Simulation summary

Within r²SCAN+rVV10, the reaction Si-H + H2 → Si-H + H2 of one molecule with one Si-H bond in hydrogenated amorphous silicon carbon nitride (SiCN:H) with 21 at.% H (model composition Si$_{46}$N$_{32}$C$_{26}$H$_{28}$) (reactive Si–H bond of 1.46 Å, one chosen for a low product, attacked Si bound to 1 H, 2 N, 1 C, leaving H bound to 1 Si) (remark: not checked against measurements; the glass is a bond-switching model; this glass's gap and easiest reactions may be those of defects) is found to have an initial-state energy (molecule next to the bond) referenced to the free gas and the bare glass of -0.15 eV.
Within r²SCAN+rVV10, the reaction Al-N + H2 → Al-H + H-N of one molecule with one Al-N bond in amorphous-phase Al$_{3}$O$_{3}$N (cleavage of one 1.92 Å bond chosen for a low-lying transition state, between an attacked Al bonded to 1 O and 3 N and a leaving N bonded to 4 Al at 101°, 106° and 133° to the cleaved bond) (remark: not checked against measurements; a learned potential made the glass; the search is unsure in glasses with a metal) is found to have an initial-state energy (molecule next to the bond) referenced to the free gas and the bare glass of 0.67 eV.
Within PBE0-D3(BJ) on r²SCAN+rVV10 geometries, the reaction Ta-O + H2S → Ta-SH + H-O of one molecule with one Ta-O bond in amorphous-phase Ta$_{2}$O$_{5}$ (site selected for a low-lying product state, Ta–O distance 1.94 Å, first shell of 6 O for the attacked Ta and 2 Ta for the leaving O, Ta–O–Ta = 133°) (remark: not checked against measurements; a learned potential made the glass; other bonds change too; the search is unsure in glasses with a metal) is found to have an initial-state energy (molecule next to the bond) referenced to the free gas and the bare glass of 0.12 eV.
The reaction Si-C + CH3OH → Si-OCH3 + H-C of one molecule with one Si-C bond in OSG (SiCOH) with a Si-CH$_{2}$-Si to Si-O-Si ratio of 1:3 (Si$_{32}$C$_{16}$O$_{48}$H$_{32}$ cell) (site selected as typical, Si–C distance 1.86 Å, first shell of 2 O and 2 C for the attacked Si, 2 H and 2 Si for the leaving C, Si–C–neighbor angles 108°, 110°, 118°) was studied in r²SCAN+rVV10 (remark: not checked against measurements; the glass is a bond-switching model), where its initial-state energy (molecule next to the bond) referenced to the free gas and the bare glass equals -0.62 eV.
Within r²SCAN+rVV10, the reaction As-Se + NH3 → As-NH2 + H-Se of one molecule with one As-Se bond in amorphous-phase As$_{2}$Se$_{3}$ (attack on As bonded to 3 Se, cleaving one typical 2.42 Å bond to Se that bridges 2 As at 100°) (remark: not checked against measurements; a learned potential made the glass) is found to have an initial-state energy (molecule next to the bond) referenced to the free gas and the bare glass of 0.27 eV.
The reaction Si-N + H2S → Si-SH + H-N of one molecule with one Si-N bond in amorphous SiOCN containing 11 atomic percent hydrogen (modeled as Si$_{40}$O$_{40}$N$_{18}$C$_{10}$H$_{14}$) (N bound to 3 Si is displaced from Si with 2 O and 2 N ligands, at a single representative 1.81 Å bond forming Si–N–Si angles of 106° and 127°) was studied in r²SCAN on r²SCAN+rVV10 geometries (remark: not checked against measurements; the glass is a bond-switching model), where its initial-state energy (molecule next to the bond) referenced to the free gas and the bare glass equals -0.08 eV.
The reaction Nb-O + CH3OH → Nb-OCH3 + H-O of one molecule with one Nb-O bond in amorphous Nb2O5 (at one 2.05 Å bond picked as typical, with the attacked Nb bonded to 7 O, and the leaving O to 2 Nb at an angle of 110° to the bond) was studied in rev-vdW-DF2 on r²SCAN+rVV10 geometries (remark: not checked against measurements; a learned potential made the glass; other bonds change too; the search is unsure in glasses with a metal), where its initial-state energy (molecule next to the bond) referenced to the free gas and the bare glass equals -0.40 eV.
The reaction Si-O + H2S → Si-SH + H-O of one molecule with one Si-O bond in amorphous fluorinated silicon oxide (SiOF) with 7 at.% fluorine (simulation cell Si$_{36}$F$_{8}$O$_{68}$) (site selected for a low-lying product state, Si–O distance 1.63 Å, first shell of 4 O for the attacked Si and 2 Si for the leaving O, Si–O–Si = 128°) was studied in rev-vdW-DF2 on r²SCAN+rVV10 geometries (remark: not checked against measurements; the glass is a bond-switching model), where its initial-state energy (molecule next to the bond) referenced to the free gas and the bare glass equals 0.15 eV.
The reaction Si-O + HF → Si-F + H-O of one molecule with one Si-O bond in amorphous-phase Na$_{2}$Si$_{2}$O$_{5}$ (for one 1.57 Å Si–O bond chosen for a low-energy transition state, attacked Si bonded to 4 O, leaving O bonded to 1 Si and 3 Na at 94°, 99° and 127° to that bond) was studied in r²SCAN+rVV10 (remark: not checked against measurements; a learned potential made the glass; other bonds change too; the search is unsure in glasses with a metal), where its initial-state energy (molecule next to the bond) referenced to the free gas and the bare glass equals -0.85 eV.
The reaction P=O + H2 → P(H)-OH of one molecule with one P=O bond in P2O5-SiO2 glass with an atomic ratio Si:P of 8:1 (model composition Si$_{32}$P$_{4}$O$_{74}$) (reaction at one representative 1.45 Å bond, the attacked phosphorus lying 1.45, 1.55, 1.58 and 1.58 Å from its four bonded O atoms, the double-bonded oxygen joined to 1 P) was studied in r²SCAN on r²SCAN+rVV10 geometries (remark: not checked against measurements; the glass is a bond-switching model), where its initial-state energy (molecule next to the bond) referenced to the free gas and the bare glass equals -0.04 eV.
Within PBE0-D3(BJ) on r²SCAN+rVV10 geometries, the reaction Si-CH3 + HBr → Si-Br + CH4 of one molecule with one Si-CH3 bond in carbon-doped oxide (SiCOH) with one CH3 per Si (amorphous Si$_{22}$C$_{22}$O$_{33}$H$_{66}$ model) (scissile bond of 1.84 Å chosen to give a low-energy transition structure, attacked Si center bearing 3 O and 1 C, departing C bearing 3 H and 1 Si, angled 111°, 111° and 112° from that bond) (remark: not checked against measurements; the glass is a bond-switching model) is found to have an initial-state energy (molecule next to the bond) referenced to the free gas and the bare glass of -0.51 eV.
Within r²SCAN+rVV10, the reaction Si-O + HBr → Si-Br + H-O of one molecule with one Si-O bond in hydrogen-free a-SiOC containing 9 at.% carbon (Si$_{42}$C$_{10}$O$_{64}$ cell) (a single typical 1.67 Å bond between the attacked Si (bound to 3 O, 1 C) and the leaving O (bound to 2 Si, bond angle 131°)) (remark: not checked against measurements; the glass is a bond-switching model) is found to have an initial-state energy (molecule next to the bond) referenced to the free gas and the bare glass of -0.54 eV.
Within PBE0-D3(BJ) on r²SCAN+rVV10 geometries, the reaction Al-O + H2O → Al-OH + H-O of one molecule with one Al-O bond in amorphous-phase LaAlO$_{3}$ (for cleavage of one typical Al–O bond of length 1.78 Å, Al center bound to 4 O, departing O bound to 2 Al and 1 La, angles at O of 114° and 122° to the bond) (remark: not checked against measurements; a learned potential made the glass; other bonds change too; the search is unsure in glasses with a metal) is found to have an initial-state energy (molecule next to the bond) referenced to the free gas and the bare glass of -0.41 eV.
The reaction In-O + NH3 → In-NH2 + H-O of one molecule with one In-O bond in amorphous InGaZnO4 (at one 2.09 Å bond picked for a low transition state, with the attacked In bonded to 5 O, and the leaving O to 1 Zn and 2 In at angles of 93° and 132° to the bond) was studied in rev-vdW-DF2 on r²SCAN+rVV10 geometries (remark: not checked against measurements; a learned potential made the glass; other bonds change too; the search is unsure in glasses with a metal; includes a lasting rearrangement of the glass), where its initial-state energy (molecule next to the bond) referenced to the free gas and the bare glass equals 0.41 eV.
The reaction Si-H + H2S → Si-SH + H2 of one molecule with one Si-H bond in hydrogenated amorphous silicon (a-Si:H) containing 10% hydrogen (H$_{12}$Si$_{108}$ supercell) (one 1.5 Å bond taken for a low-energy product, attacked Si (1 H and 3 Si neighbours) and leaving H (1 Si neighbours)) was studied in PBE0-D3(BJ) on r²SCAN+rVV10 geometries (remark: not checked against measurements; a learned potential made the glass; other bonds change too; some cells of the glass have a lower form), where its initial-state energy (molecule next to the bond) referenced to the free gas and the bare glass equals -0.59 eV.
The reaction Si-Si + H2 → Si-H + H-Si of one molecule with one Si-Si bond in amorphous SiOₓ with x = 1.75 (modelled as Si40O70) (at one 2.33 Å bond picked for a low transition state and as typical, with the attacked Si bonded to 3 O and 1 Si, and the leaving Si to 2 O and 2 Si at angles of 103°, 113° and 114° to the bond) was studied in r²SCAN on r²SCAN+rVV10 geometries (remark: not checked against measurements; the glass is a bond-switching model), where its initial-state energy (molecule next to the bond) referenced to the free gas and the bare glass equals -0.01 eV.